Q: What does DFT-r2SCAN give for rhombohedral Au2BaIn [R-3m]?
A: The In quadrupolar coupling constant CQ (absolute value) is 255 MHz and the frequency of the uppermost In NQR line is 42.5 MHz.

Task: estimate the r2SCAN+rVV10 result for tetragonal Ag3Ba2BiSb4 [P-4m2].
Answer: Bi quadrupolar coupling constant CQ (absolute value) 519 MHz and frequency of the uppermost Bi NQR line 86.5 MHz

Task: estimate the DFT-r2SCAN result for hexagonal CuMg3PdPtY3 [P-6].
Answer: Cu quadrupolar coupling constant CQ (absolute value) 3.00 MHz and frequency of the uppermost Cu NQR line 1.50 MHz

Q: What does r2SCAN+rVV10 give for Ag2MgSbSe4 [I-4]?
A: The Sb quadrupolar coupling constant CQ (absolute value) is 14.7 MHz, the frequency of the uppermost Sb NQR line is 4.41 MHz, the electric field gradient Vzz at Se is 27.6 ×10²¹ V/m² and the η of the EFG at Se is 0.09.

Q: What does DFT-r2SCAN give for tetragonal SrHfO3 [I4/mcm]?
A: The Hf quadrupolar coupling constant CQ (absolute value) is 0.990 MHz and the frequency of the uppermost Hf NQR line is 0.212 MHz.

Task: estimate the DFT-r2SCAN result for PrPd2Ge [Pnma].
Answer: Ge quadrupolar coupling constant CQ (absolute value) 24.0 MHz and frequency of the uppermost Ge NQR line 3.69 MHz

Q: What does DFT-r2SCAN give for BaCa2(AsO4)2 [R-3]?
A: The Ca quadrupolar coupling constant CQ (absolute value) is 0.450 MHz, the frequency of the uppermost Ca NQR line is 0.096 MHz, the electric field gradient Vzz at As is -2.97 ×10²¹ V/m², the η of the EFG at As is 0.00, the As quadrupolar coupling constant CQ (absolute value) is 22.3 MHz and the frequency of the uppermost As NQR line is 11.2 MHz.

Task: estimate the r2SCAN+rVV10 result for orthorhombic GeP2Rb2 [Ibam].
Answer: Ge quadrupolar coupling constant CQ (absolute value) 7.04 MHz, frequency of the uppermost Ge NQR line 1.14 MHz, electric field gradient Vzz at P -8.72 ×10²¹ V/m² and η of the EFG at P 0.86

Q: What does r2SCAN+rVV10 give for tetragonal In2NiSnTe [P4/mmm]?
A: The In quadrupolar coupling constant CQ (absolute value) is 625 MHz, the frequency of the uppermost In NQR line is 104 MHz, the electric field gradient Vzz at Sn is -48.8 ×10²¹ V/m², the η of the EFG at Sn is 0.00, the electric field gradient Vzz at Te is -7.30 ×10²¹ V/m² and the η of the EFG at Te is 0.00.

Task: estimate the DFT-r2SCAN result for rhombohedral Ba3LiO6Pt [R-3c].
Answer: Ba quadrupolar coupling constant CQ (absolute value) 62.5 MHz, frequency of the uppermost Ba NQR line 33.7 MHz, electric field gradient Vzz at O 10.8 ×10²¹ V/m², η of the EFG at O 0.00, O quadrupolar coupling constant CQ (absolute value) 6.66 MHz and frequency of the uppermost O NQR line 2.00 MHz

Task: estimate the DFT-r2SCAN result for MgPd2In [Cmcm].
Answer: Pd quadrupolar coupling constant CQ (absolute value) 19.6 MHz, frequency of the uppermost Pd NQR line 5.18 MHz, electric field gradient Vzz at In 1.87 ×10²¹ V/m², η of the EFG at In 0.40, In quadrupolar coupling constant CQ (absolute value) 34.9 MHz and frequency of the uppermost In NQR line 5.74 MHz

Task: estimate the r2SCAN+rVV10 result for monoclinic CaGeSe2 [Pm].
Answer: Ge quadrupolar coupling constant CQ (absolute value) 13.0 MHz and frequency of the uppermost Ge NQR line 2.17 MHz

Q: What does DFT-r2SCAN give for tetragonal Ga2MnTi [P4/mmm]?
A: The Mn quadrupolar coupling constant CQ (absolute value) is 33.1 MHz, the frequency of the uppermost Mn NQR line is 9.92 MHz, the electric field gradient Vzz at Ga is -6.44 ×10²¹ V/m², the η of the EFG at Ga is 0.00, the Ga quadrupolar coupling constant CQ (absolute value) is 26.6 MHz and the frequency of the uppermost Ga NQR line is 13.3 MHz.

Q: What does r2SCAN+rVV10 give for tetragonal Cl4Cs2O2Os [I4/mmm]?
A: The O quadrupolar coupling constant CQ (absolute value) is 5.41 MHz, the frequency of the uppermost O NQR line is 1.62 MHz, the electric field gradient Vzz at Cl is 20.9 ×10²¹ V/m², the η of the EFG at Cl is 0.12, the Cl quadrupolar coupling constant CQ (absolute value) is 41.2 MHz and the frequency of the uppermost Cl NQR line is 20.7 MHz.

Q: What does r2SCAN+rVV10 give for monoclinic GeNiTe4 [P2/m]?
A: The Ge quadrupolar coupling constant CQ (absolute value) is 10.1 MHz and the frequency of the uppermost Ge NQR line is 1.68 MHz.

Task: estimate the r2SCAN+rVV10 result for rhombohedral AtCl2Fr [R-3m].
Answer: Cl quadrupolar coupling constant CQ (absolute value) 39.4 MHz and frequency of the uppermost Cl NQR line 19.7 MHz

Q: What does DFT-r2SCAN give for La2ZrFe9 [R-3m]?
A: The Zr quadrupolar coupling constant CQ (absolute value) is 34.7 MHz and the frequency of the uppermost Zr NQR line is 10.4 MHz.

Q: What does r2SCAN+rVV10 give for triclinic C30H24Cl2CuN4O2 [P-1]?
A: The O quadrupolar coupling constant CQ (absolute value) is 8.63 MHz, the frequency of the uppermost O NQR line is 2.58 MHz, the electric field gradient Vzz at Cl is 12.9 ×10²¹ V/m², the η of the EFG at Cl is 0.10, the Cl quadrupolar coupling constant CQ (absolute value) is 25.5 MHz and the frequency of the uppermost Cl NQR line is 12.8 MHz.

Q: What does DFT-r2SCAN give for monoclinic C2CsK2O6 [C2/m]?
A: The K quadrupolar coupling constant CQ (absolute value) is 2.56 MHz, the frequency of the uppermost K NQR line is 1.29 MHz, the electric field gradient Vzz at C is 3.04 ×10²¹ V/m² and the η of the EFG at C is 0.06.

Task: estimate the DFT-r2SCAN result for rhombohedral barium hexafluorozirconate [R-3].
Answer: Zr quadrupolar coupling constant CQ (absolute value) 31.4 MHz, frequency of the uppermost Zr NQR line 9.43 MHz, electric field gradient Vzz at F -2.70 ×10²¹ V/m² and η of the EFG at F 0.77

Q: What does r2SCAN+U+rVV10 give for rhombohedral Br6MnPa [R-3]?
A: The Br quadrupolar coupling constant CQ (absolute value) is 120 MHz and the frequency of the uppermost Br NQR line is 61.5 MHz.

Task: estimate the DFT-r2SCAN result for Ba2SrF8 [C2/m].
Answer: Sr quadrupolar coupling constant CQ (absolute value) 34.1 MHz and frequency of the uppermost Sr NQR line 5.36 MHz

Task: estimate the DFT-r2SCAN result for tetragonal NbSnTa [I4mm].
Answer: Nb quadrupolar coupling constant CQ (absolute value) 38.5 MHz, frequency of the uppermost Nb NQR line 6.42 MHz, electric field gradient Vzz at Sn -6.15 ×10²¹ V/m² and η of the EFG at Sn 0.00

Q: What does DFT-r2SCAN give for rhombohedral AlIn2LaPd4 [R-3m]?
A: The In quadrupolar coupling constant CQ (absolute value) is 124 MHz, the frequency of the uppermost In NQR line is 20.6 MHz, the electric field gradient Vzz at Al is -0.08 ×10²¹ V/m², the η of the EFG at Al is 0.00, the Al quadrupolar coupling constant CQ (absolute value) is 0.282 MHz and the frequency of the uppermost Al NQR line is 0.084 MHz.